Calculations on the reaction CH3CH(CH3)OH* → CH3CH(CH3)O* + H* on Ir(111) precovered with 7.8 Cl per nm² (1.03 nm² cell) with r²SCAN+rVV10//rev-vdW-DF2 (remark: the same calculation in rev-vdW-DF2 missed its lab check on clean surfaces' barriers; the layer rearranges into a higher form than its reference, and a lower one may exist; the barrier may be too high, as the path starts above the reactants' lowest state; the search may have missed a lower arrangement of the layer) yield a forward activation barrier from the adsorbed reactant of 1.49 eV. With PBE0-D3(BJ) on r²SCAN+rVV10 geometries, we obtain for the reaction S-S + NH3 → S-NH2 + H-S of one molecule with one S-S bond in GeS2 (amorphous) (representative 2.06 Å S–S bond, attacked S with 1 S + 1 Ge neighbours, leaving S with 1 S + 1 Ge at 94° to the bond) (remark: barely checked against measurements; a learned potential made the glass; other bonds change too; probably about 0.2 eV too low, to judge by coupled cluster on molecules; the highest of 2 saddles; includes the molecule's move from another atom, where it may react more easily) an energy barrier relative to the most stable pre-reaction complex at the bond of 2.06 eV. With LAK ΔSCF on r²SCAN geometries, we obtain for a Ga atom (with a share of the trapped electrons; neighbours O at 1.92, 2.03, 2.10 and 2.14 Å; nearest metal Ga at 2.52 Å; 2.58 Å from the defect) at an O vacancy holding one H (charge -1; as H on metal; the missing O was bonded to 3 Ga; nearest metals Ga at 2.0 Å, Ga at 2.0 Å, Ga at 2.6 Å, Ga at 2.7 Å and Ga at 3.0 Å) in a-Ga2O3 (remark: not checked against measurements; a learned potential made the glass; metals trap two of the electrons; without the cell's charged background, about 0.2 eV higher per unit of positive charge) a Ga 2p binding energy relative to the average for gallium in the defect-free film of -0.29 eV. With r²SCAN ΔSCF on r²SCAN+rVV10 geometries, we obtain for a surface Ta atom (bonded to H and 10 Ta, and to 2 C of the adsorbate; 0.1 Å above the adsorbate-free surface's top heavy atom) beside intact adsorbed acetylacetone (enol) on pristine tantalum (110) substrate (0.81 nm⁻² coverage) (remark: its lab check passed, but had no case like this) a Ta 4f7/2 binding energy (referenced to the Fermi level, calibrated to one measured line) of 22.18 eV, a Ta 4f7/2 core-level shift with respect to the substrate line of 0.61 eV, an initial-state component of the Ta 4f7/2 binding energy shift with respect to the substrate line of 0.65 eV and a final-state contribution to the Ta 4f7/2 core-level shift relative to the substrate peak of -0.04 eV. With RPBE on r²SCAN geometries, we obtain for a recoiling O atom in HfO2 (monoclinic baddeleyite structure, axes a < b < c, β = 99°, bonded to 3 Hf, 192-atom cell at 0 K, kicked along [0.28 -0.91 -1], 45° from pointing at a bonded neighbour, on a line that passes 0.3 Å from the O atom 2.5 Å ahead, one trajectory after a recoil of 39.1 eV) (remark: not checked against measurements) a stored defect energy after relaxation of 4.93 eV. Calculations on a surface Co atom (bonded to 7 Si, and to Ta of the adsorbate; 0.4 Å below the adsorbate-free surface's top heavy atom) beside intact adsorbed TaF5 on clean CoSi2(111) with the surface stacking sequence Si/Co/Si (0.91 nm⁻² coverage) with PBEsol ΔSCF on r²SCAN+rVV10 geometries (remark: its lab check passed, but had no case like this; partly dissociated, with a bond stretched by over 18%) yield a Co 2p3/2 core-level shift with respect to the substrate line of 0.34 eV. Calculations on a complex of substitutional Si on the Ga site and a P-site vacancy in gallium monophosphide (charge +1, spin 1/2, about Cs symmetry, nucleus: Ga with 4 P at 2.36 to 2.37 Å, 7.66 Å from the atom with the most spin, mean of 2 alike) with r²SCAN on HSE06 geometries (remark: this charge is never the stable one) yield a spin density integrated over the atom's Voronoi cell of 0.010 electrons. Calculations on an In atom (bonded to 5 O; 2.83 Å from the defect) at interstitial H (charge -1; as a hydroxyl; nearest metals In at 2.6 Å, In at 2.6 Å, In at 2.8 Å, In at 2.9 Å and In at 3.3 Å) in amorphous In-Ga oxide (In:Ga = 2:1) with LAK on r²SCAN geometries (remark: such values missed their lab check, which had only other elements; a learned potential made the glass; metals trap two of the electrons, and in HSE06 such forms are almost never as stable as charge +1) yield a ¹¹⁵In NMR quadrupolar coupling parameter C_Q of 152 MHz. With HSE06, we obtain for substitutional Li on the Zr site in zircon (ZrSiO4) a highest stable defect charge state of 1 e and a lowest stable charge state q of -3 e. Calculations on an In atom (bonded to 5 O; to 6 O without the defect; 2.63 Å from the defect) at an O vacancy (charge +2; the missing O was bonded to 4 In; nearest metals In at 2.1 Å, In at 2.4 Å, In at 2.6 Å, In at 3.1 Å and In at 3.1 Å) in amorphous In-Zn oxide (In:Zn = 5:1) with HSE06 on r²SCAN geometries (remark: such values missed their lab check, which had only other elements; a learned potential made the glass) yield a ¹¹⁵In NMR quadrupolar coupling parameter C_Q of 179 MHz. With ωB97M-V/SMD//B3LYP-D4 with no outer waters, we obtain for the aqueous conversion of [Zr(C2H3O2)(OH)2(H2O)5]⁺ (dodecahedral, singlet, ligand bound by 1 carboxyl O) to [Zr(C2H3O2)(OH)2(H2O)4]⁺ (dodecahedral, singlet, ligand bound by 2 carboxyl O) (balanced by liquid water; ligand, in any protonation state: acetate) (remark: not checked against measurements) a standard Gibbs free energy change at 25 °C of -17.6 kJ/mol. Calculations on the metal atom (of those within 4 Å) whose 1s level changes most at interstitial H (charge +1) in amorphous In-Ga-O with In:Ga = 1:5 with HSE06 ΔSCF on r²SCAN geometries (remark: not checked against measurements; a learned potential made the glass; without the cell's charged background, about 0.2 eV higher per unit of positive charge; some sites include a lasting rearrangement of the glass) yield a ΔE_B(Ga 2p) relative to the Ga average in the defect-free film (mean of 24 sites where the atom is Ga) of 0.17 eV, a minimum Ga 2p core-level binding-energy shift over 24 Ga sites (relative to the Ga mean in the defect-free film) of -0.32 eV, a Ga 2p core-level binding energy shift relative to the Ga average in the defect-free film (maximum over 24 sites where the atom is Ga) of 0.89 eV, a mean Ga 2p core-level binding-energy shift over the 16 sites bonded to 4 O (relative to the Ga mean in the defect-free film) of 0.19 eV, a mean Ga 2p core-level binding-energy shift over the 6 sites bonded to 5 O (relative to the Ga mean in the defect-free film) of 0.16 eV and a ΔE_B(In 3d) relative to the In average in the defect-free film (mean of 8 sites where the atom is In) of -0.05 eV. Calculations on the band of the bend of OH bonded to two La (mixed with the bend of OH bonded to three La; one mode per cell) at the reacting site after the step O-H* + HfCl4 → O-HfCl3* + HCl on hydroxylated hexagonal La2O3(0001) surface with 10.0 OH/nm² (A_cell = 1.2 nm²) with PBEsol (remark: such values missed their lab check in r2SCAN+rVV10; one of several forms of this termination; the product may have lower forms; less sure, as it couples to atoms that were held) yield a harmonic vibrational wavenumber ν̃ of 521 cm⁻¹. With r2SCAN, we obtain for an O atom (bonded to 3 Zn; 2.51 Å from the defect) at an O vacancy holding one H (charge -1; as H on metal; the missing O was bonded to 2 Ga and 1 Zn; nearest metals Ga at 1.7 Å, Ga at 2.0 Å, Zn at 2.2 Å, Ga at 3.6 Å and Ga at 3.6 Å) in amorphous Ga-Zn-O with Ga:Zn = 1:1 (remark: not checked against measurements; a learned potential made the glass; metals trap two of the electrons; without the cell's charged background, about 0.2 eV higher per unit of positive charge; with the core hole its sign may differ) an O 1s binding energy shift without final-state effects, relative to the O average in the defect-free film of -0.66 eV and a change in the atom's initial-state O 1s binding energy on introducing the defect of -0.15 eV. Calculations on the reaction H2O(g) + C2H5* → OH* + C2H6(g) (exchange with a surface group; the molecule's H atom bonds to the surface group's C atom, and the rest of the molecule stays on the surface) at a surface Ga atom on GaN(0001) surface with spectator H adatoms away from the reaction site (θ_H = 0.75 ML, neighbouring Ga site occupied by H, cell area 1.05 nm²) with transition-state theory on rev-vdW-DF2//r²SCAN+rVV10 (remark: not checked against measurements) yield a log10 of the number of barrier crossings per second per free site from the gas at 1 Torr, 700 °C of 3.8, a log10 of the number of barrier crossings per second per free site from the gas at 1 Torr, 900 °C of 3.7, a log10 of the number of barrier crossings per second per free site from the gas at 1 Torr, 1100 °C of 3.5, a log₁₀ of the first-order rate constant for reaction from the adsorbed state, in s⁻¹, at 700 °C of 8.5, a log₁₀ of the first-order rate constant for reaction from the adsorbed state, in s⁻¹, at 900 °C of 9.2 and a log₁₀ of the first-order rate constant for reaction from the adsorbed state, in s⁻¹, at 1100 °C of 9.7. With r2SCAN, we obtain for an extra O atom in amorphous W4N (in one cell, at the most stable site, with nearby atoms W 2.07, W 2.11, W 2.11, W 2.23 Å away) (remark: a most stable site has a host atom moved to another place, and a lower one may have been missed; a learned potential made the glass) an O net atomic charge (Bader partitioning) of -1.20 e, a partial atomic volume Ω_O (rough estimate) of 8.9 Å³ and a max. host atom displacement (N moves most) of 2.82 Å.